Calculated properties

HSE06 run on C on O's site with added H near the interface of amorphous SiO2 on amorphous InGaZnO4 (model 2), 1.9 Å into the amorphous InGaZnO4 from interface 1 (remark: one site in one model; a metastable level; the glass itself may hold the carrier; its depth differs with its charge; this method missed its lab check) finished: (0/-1) charge transition level above the a-InGaZnO4 VBM = 2.11 eV
TASK run on V_O–N complex near the a-Al2O3/a-InGaZnO4 interface, distance from interface 2 into the amorphous InGaZnO4: 6.6 Å (remark: one site in one model; a metastable level in HSE06; the glass itself may hold the carrier; includes a wider rearrangement of the stack; the same calculation in HSE06 missed its lab check) finished: (0/-1) charge transition level above the a-InGaZnO4 VBM = 0.52 eV